[r2SCAN] P at the Σ13 (510)[001] symmetric tilt grain boundary in bcc Mo, interstitial, 1.32 solute atoms per nm²: shortest P-Mo distance = 2.44 Å, Bader charge of the P solute = -1.29 e, expansion normal to the boundary, relative to the clean one = 0.12 Å